Crystal, Space group, Case, Theory, Remark, Result
Pt3Ni2Au, P4/mmm, -, PBEsol+DMFT, -, largest paramagnetic-state d-shell local moment at long times 0.366 μB; largest instantaneous d-shell magnetic moment 1.062 μB; effective mass enhancement 1.541
MnC2, P6/mmm, on the lattice of MnB2, PBEsol+DMFT, -, largest paramagnetic-state d-shell local moment at long times 2.707 μB; largest instantaneous d-shell magnetic moment 3.125 μB
copper(I) tetracyanoborate (CuBC4N4), "P-43m, #215", -2.4% biaxial strain parallel to (111), PBEsol+DMFT, -, largest paramagnetic-state d-shell local moment at long times 0.000 μB; largest instantaneous d-shell magnetic moment 0.353 μB
T′-lanthanum cuprate, -, +2% biaxial strain parallel to (001), PBEsol+DMFT, "doubtful: the run may have ended in a false, metastable or unconverged electronic or spin state", largest paramagnetic-state d-shell local moment at long times 0.033 μB; largest instantaneous d-shell magnetic moment 0.580 μB; effective mass enhancement 1.028
F8 Mg1 Nb1 O2 V1, "Cm, #8", "+3.6% strain along [100], no Poisson relaxation", PBEsol+DMFT, -, largest paramagnetic-state d-shell local moment at long times 0.000 μB; largest instantaneous d-shell magnetic moment 1.374 μB
Ir1 Si1 V1, "F-43m, #216", -, PBEsol+DMFT, -, largest paramagnetic-state d-shell local moment at long times 0.000 μB; largest instantaneous d-shell magnetic moment 1.792 μB
TiIrRhPt, Pmmm, -, PBEsol+DMFT, -, largest paramagnetic-state d-shell local moment at long times 0.050 μB; largest instantaneous d-shell magnetic moment 1.563 μB; effective mass enhancement 1.066
NiTeSe, P3m1, on the lattice of PdTeSe, PBEsol+DMFT, -, largest paramagnetic-state d-shell local moment at long times 0.080 μB; largest instantaneous d-shell magnetic moment 1.047 μB; effective mass enhancement 1.179